| crystal | symmetry | case | theory | remark | result |
|---|---|---|---|---|---|
| KMnP | P4/nmm | - | r2SCAN+rVV10 | - | net magnetic moment 0.00 μB/atom |
| K2RuSnH6 | Fm-3m | - | HSE06 | - | computed band gap 1.25 eV |
| (HF)₂(OF₂) | Cm, #8 | - | r2SCAN+rVV10 | - | formation energy -0.95 eV/atom |
| Li₅SbSe | P4/mmm, #123 | - | r²SCAN | - | volume 17.9 Å³/atom |
| Ca(HSeO3)2·H2O | P-1 | - | r2SCAN+rVV10 | - | volume 11.4 Å³/atom |
| Na₂MgSnTe₄ | Pmn2₁, #31 | - | r2SCAN+rVV10 | - | volume 37.5 Å³/atom |
| Hf₃InH₂ | Ama2, #40 | - | r2SCAN+rVV10 | - | net magnetic moment 0.00 μB/atom |
| Ga₃Si₅P₂ | Pmm2, #25 | - | PBEsol | - | volume 20.4 Å³/atom |
| Y₂UO₆ | Immm, #71 | - | r2SCAN+D4 | - | net magnetic moment 0.00 μB/atom |
| Zn₅Sb₂Br₄ | C2, #5 | start: r²SCAN | GW (G0W0 from r2SCAN) | - | computed band gap 2.32 eV |
| Rb₃Lu₂(AsO₄)₃ | R-3c, #167 | - | r²SCAN | - | volume 16.9 Å³/atom |
| RuPd₆Pt₉P₂ | C2/m, #12 | - | r²SCAN | the magnetic order is undecided | largest atomic moment 1.59 μB; magnetisation 0.10 T; size of the spin polarisation at Fermi level 5 %; lead of parallel spins over the best other order 1 meV per magnetic atom |
| CsYMo₂O₈ | P-3m1, #164 | - | r²SCAN | - | density 3.51 g/cm³; energy above competing phases 20 meV/atom; cohesive energy 5.86 eV/atom |
| Cu₆SnWSe₈ | F-43m, #216 | - | r²SCAN | - | formation energy -0.37 eV/atom |
| InVSe₂ | P-6m2, #187 | - | r2SCAN+rVV10 | - | volume 21.9 Å³/atom |
| In₂TeSe₄ | I4/m, #87 | - | r2SCAN+rVV10 | - | volume 28.5 Å³/atom |